wurtzite-stannite CZGeS
functional: r2SCAN
maximum Pockels coefficient r_max: 3.90 pm/V
largest product of the cubed refractive index and the Pockels coefficient: 89.1 pm/V
largest electro-optic n³r normalised to the permittivity along the field: 8.70 pm/V